Simulation summary

compound	space group	system	measured	theory	calculated E_gap [eV]
Al3ScN4	Amm2	-	-	DFT (LDA)	2.78
Al2In2P3Sb	Pmm2	-	-	rev-vdW-DF2	0.33
CsAcF4	P4/mmm	-	-	hybrid DFT (HSE06)	8.05
AlInPAs	P3m1	-3% uniaxial deformation along [1-100]	-	hybrid DFT (HSE06)	1.86
IrAgK2Cl6	P-3m1	-0.5% uniaxial deformation along [1-100]	-	hybrid DFT (HSE06)	3.47
InSbTe3	P21/m	using the BiSbTe3 cell parameters	-	PBE0	1.06
Ru2YbSi2	I4/mmm	-	-	hybrid DFT (HSE06)	0.00
HfSr2S4	Pbam	uniaxial ε_[010] = +1%, ε⊥ = 0	-	DFT-PBEsol	1.34
AlInPSb	P2221	-	-	DFT (r2SCAN)	0.68
LiSrN	P42/mmc	-	-	r²SCAN+rVV10	0.59
TaRuN2	P321	-	-	DFT-PBEsol	0.00
FeAgSe2	I-42d	using the AgFeS2 cell parameters	unstrained FeAgSe2 (chalcopyrite, I-42d): band gap = 0.23 eV	DFT (LDA)	0.00